DFT results

- Mo [Im-3m], Si-N pair (Si on Mo's site and interstitial N), 108-site supercell: PBEsol on rescaled r²SCAN geometries (remark: not checked against measurements; the interaction reaches far, so further shells and periodic images may matter) binding energy (of the most stable configuration found, positive if they attract) 0.653 eV
- Cu [Fm-3m, no. 225], Rh_Cu–F_Cu defect pair, 108-site cell, d = 2.93 Å (sites 2.53 Å apart), no host neighbours in common: r²SCAN (remark: this method missed its lab check on indium's pairs in Cu and Ag) binding energy (positive if they attract) -0.101 eV
- Rh [Fm-3m, no. 225], interstitial O paired with Cu substituting for Rh, separated by 4.20 Å, 1 host atom adjacent to both, 4 Rh around O, 108-site supercell: r²SCAN (remark: not checked against measurements) binding energy (positive if they attract) 0.057 eV